Within DFT (r2SCAN), C substituting for O in MgO2Zn (space group Pmc21, orthorhombic) (an ordered alloy, on the 2a site with 2 Mg + 2 Zn neighbours at a mean 1.98 Å) is found to have a shortest C–O separation, defect charge +6 of 1.30 Å, a carbon displacement from the lattice site in the +6 charge state of 2.10 Å, a shortest C–O separation, defect charge +4 of 1.29 Å, a carbon displacement from the lattice site in the +4 charge state of 2.05 Å, a shortest C–O separation, defect charge +2 of 1.30 Å and a carbon displacement from the lattice site in the +2 charge state of 2.38 Å.